With r2SCAN+rVV10, we obtain for an S atom (in CH3O3S, which has no bond to the surface; bonded to 3 O and C; accepting an H bond from N) of reacted MeSO3H (split into CH3O3S (with no bond to the surface) and H (on N)) on amorphous Si2N2O terminated with 1.7 NH2, 3.4 OH and 3.4 NH per nm² (coverage 0.85 per nm²) (remark: one small patch, and a learned potential made the glass; the surface is metastable, as it has a lower form; other products may be lower) a smallest bonded S–O distance of 1.45 Å, a longest S–O bond length of 1.48 Å, a bond length d(S-C) of 1.77 Å, a r(H···A) as hydrogen-bond acceptor from N–H of 2.65 Å and a z − z(top heavy atom of the adsorbate-free surface) of 0.9 Å. With r2SCAN+rVV10, we obtain for the reaction Si-O + HF → Si-F + H-O of one molecule with one Si-O bond in amorphous Na2Si2O5 network (at one 1.61 Å bond picked as typical, with the attacked Si bonded to 4 O, and the leaving O to 2 Si at an angle of 162° to the bond) (remark: a learned potential made the glass; other bonds change too) a change in zero-point energy on forming the prereaction complex from the gas-phase molecule and the empty glass of 0.09 eV and a ZPE-corrected minus uncorrected reaction energy (both measured from the free gas and the empty glass) of 0.12 eV. With HSE06, we obtain for the Be–Be complex (Be_C–Be_C) in C (carbon) [Fd-3m] (in its lowest form at each charge) a formation energy relative to the unstrained crystal at -1.5% hydrostatic volume strain, defect charge 0 of 256 meV, a formation energy relative to the unstrained crystal at +1.5% hydrostatic volume strain, defect charge 0 of -261 meV, an E_f(ε) − E_f(0) for charge state q = 0, biaxial strain ε = -2% in the (001) plane, most favorable orientation of 529 meV, an E_f(ε) − E_f(0) for charge state q = 0, biaxial strain ε = +2% in the (001) plane, most favorable orientation of -682 meV, a ΔE_form (-1% strain, uniaxial stress ∥ [110], q = 0, most stable orientation) of 56 meV and a ΔE_form (+1% strain, uniaxial stress ∥ [110], q = 0, most stable orientation) of -236 meV. Calculations on the Sb–vacancy complex (Sb_Ge–v_Ge) in rutile germania (in its lowest form at each charge) with DD-r2SCAN (remark: not checked against measurements) yield a triple acceptor level (2-/3-) above E_v of 2.51 eV, a pressure dependence of the (-2/-3) level above E_V, d(E_T − E_V)/dP of 8 meV/GPa and a pressure dependence of the (-2/-3) level depth below E_C, d(E_C − E_T)/dP of 44 meV/GPa. Calculations on a Li substitutional on Ti (Li_Ti) in AlTi2N [P63/mmc] with optB86b-vdW on r2SCAN geometries (remark: not checked against measurements) yield a solution energy of Li relative to bulk Li and bulk Ti of 1.83 eV. Calculations on one impact of a neutral 5 eV O atom on bare TiN(100) (incident along the normal, on a line that passes 1.08 Å from N at the top and 1.12 Å from Ti 0.2 Å below the top, slab at 0 K, depths below the host's highest atom, negative above it) with r2SCAN molecular dynamics (remark: one trajectory, not a mean) yield a projectile depth position (t = 1.1 fs) of -2.81 Å, a projectile depth position (t = 8.7 fs) of -2.18 Å, a projectile depth position (t = 15.5 fs) of -1.54 Å, a projectile depth position (t = 23.1 fs) of -0.90 Å, a projectile depth position (t = 24.1 fs) of -0.85 Å and a projectile depth position (t = 34.8 fs) of -0.93 Å. With HSE06, we obtain for the La–H complex (La_Zr–H_i) in ordered Hf0.5Zr0.5O2 [Pc] (polar orthorhombic phase, Hf and Zr in alternate (001) planes, charge +1, spin 1/2, about C1 symmetry, nucleus: O with 1 O at 2.07 Å, 1 Hf at 2.08 Å, 1 Zr at 2.12 Å and 1 La at 2.31 Å, with the most spin) (remark: a lower, rearranged state exists) an a_iso(¹⁷O) of -60.8 MHz, an anisotropic ¹⁷O hyperfine coupling constant b (A∥ = a + 2b) of -86.0 MHz, a C_Q(¹⁷O) of -8.89 MHz, a quadrupolar asymmetry parameter η_Q of 0.40, a ∫(ρ↑ − ρ↓) dV over the atom's Voronoi cell of 0.522 electrons and a s contribution to the site's PAW-sphere spin magnetisation of 0.011 electrons. With optB88-vdW//rev-vdW-DF2, we obtain for the reaction Ru(EtCp)* → Ru(cyclo[C(CH2CH2)CHCHCHCH])* + H* on Al/Ru-terminated RuAl(110) (remark: the same calculation in rev-vdW-DF2 missed its lab check) an activation energy from the adsorbed reactant of 0.75 eV.